We ran HSEsol+SOC on the (11-20) surface of RbMgIrCl6 (space group P312) (12.5 Å film) and found that its calculated band gap is 2.35 eV. When a substitutional iron impurity at the copper site (FeCu) in delafossite copper(I) aluminate (space group R-3m) (25% Fe-doped) is calculated with r2SCAN+rVV10 (remark: doubtful: the run may have ended in a false, metastable or unconverged electronic or spin state), the calculated widest gap in the density of states around E_F is 0.520 eV and the calculated electronic gap between occupied and empty levels is 0.000 eV.